PET-MAD-S 1.6 (machine-learned potential) predicts that InAlAs2 (space group P3m1) has a C44 of 26.07 GPa, a Poisson's ratio ν_H in the Hill approximation of 0.283, a calculated Vickers hardness (empirical relation) of 4.766 GPa, a polycrystalline longitudinal sound velocity of 4.697 km/s, a transverse acoustic velocity v_T in polycrystalline form of 2.583 km/s and a Debye temperature from elastic wave velocities of 290.9 K. SCAN gives CuPtTi₂ (space group No. 99) a density of states within about 0.2 eV of the Fermi energy of 0.650 states/eV per atom and an average Fermi velocity of 3.584 10⁵ m/s. DFT-PBEsol gives SnSi7C8 (space group R3m) (+4.5% shear strain between [11-20] and [1-100]) a mean NN distance of 1.892 Å, a shortest Si–neighbor distance in the first coordination shell of 1.844 Å and a longest Si–neighbour distance in the first coordination sphere of 1.940 Å. PBE+D3(BJ) predicts that Ga₃N₂P (space group No. 38) has a formation enthalpy of 0.04 eV/atom. GFN1-xTB (tight binding) gives In₂PAs (space group No. 160) (+2.4% biaxial strain in the (11-20) plane) an average volume per atom of 27.9 A^3/atom. PET-MAD-S 1.6 (machine-learned potential) gives Ge4TeSe3 (space group R3m) (+3.6% uniaxial strain along [0001]) (remark: doubtful: it relaxed to a cell whose proportions differ from the given one's by over 8%) a strain energy E_s of 0.947 meV per atom and a tension-positive uniaxial stress of 0.275 GPa. r2SCAN+D3(BJ) gives WKO₃ (space group No. 221) an average volume per atom of 12.0 A^3/atom. MACE-MPA-0 (machine-learned potential) predicts that TaZrSi (space group No. 62) (remark: without LO-TO splitting) has a maximum zone-center phonon frequency (no LO-TO splitting) of 356 cm⁻¹. DFT-PBEsol predicts that GeSi3C4 (space group P3m1) (+0.75% biaxial strain in the (0001) plane) has a lattice strain perpendicular to the (0001) planes of -0.162 %. DFT-PBE predicts that rosiaite-type SrSb₂O₆ (-1.2% biaxial strain in the (0001) plane) (remark: without LO-TO splitting) has a maximum zone-center phonon frequency (no LO-TO splitting) of 638 cm⁻¹. PET-OMat-S (machine-learned potential) predicts that Ge₄Si (space group No. 119) has an average volume per atom of 23.1 A^3/atom. r2SCAN+rVV10 predicts that Pt₃CoGeSi₃ (space group No. 6) (-2% biaxial strain in the (010) plane) has a calculated E_g of 0.00 eV.